DFT results

Compound; Space group; System; Method; Result
NaLiSiH6; F-43m; +1% uniaxial strain along [111]; HSE06@PBE; calculated band gap 2.49 eV
zinc-blende SiGe; -; -; LDA; "Poisson's ratio (Voigt–Reuss–Hill average) 0.207; empirically estimated Vickers hardness 9.435 GPa; polycrystalline longitudinal sound velocity 6.453 km s⁻¹; vt (polycrystal) 3.922 km s⁻¹; ΘD (elastic) 470.7 K"
C1 Ge1 Si1 Sn1; P3m1, trigonal; -; r2SCAN; electronic density of states near the Fermi level (within about 0.2 eV) 0.046 states/eV per atom
Co1 Ge4 Ni2 Pd1; Pm, monoclinic; -1.2% (001) biaxial strain; PET-OMat-S (machine-learned potential); volume per atom 14.1 Å³/atom
Bi1 Br6 K2 Rb1; Fm3̄m, cubic; using the K₂RbBiI₆ cell parameters; r2SCAN; calculated band gap 3.80 eV
In1 N2 Sc1; P3m1, trigonal; -; PET-OMAD-S (machine-learned potential); lowest zone-centre optic mode frequency (negative when imaginary) 115.3 1/cm
As1 Cd1 Cl1 Mg1; P3m1, trigonal; -; PBE+D3(BJ); "D_calc 3.707 g/cm³; mean nearest-neighbour (NN) spacing 2.543 Å; unit cell dimension a 4.402 Å; unit-cell parameter c 6.595 Å; average nearest-neighbor distance at the 3-coordinate Mg site 2.558 Å"
Mg1 S4 Se1 Zn4; R3m, rhombohedral; -; PBEsol; formation enthalpy -0.89 eV/atom